Calculated properties

With optB88-vdW, we obtain for NbCu3Al in Cmcm a theoretical band gap of 0.00 eV.
With TM, we obtain for Hf3PtSe8 in P1 (-2% biaxial strain in the (001) plane) a theoretical band gap of 0.39 eV.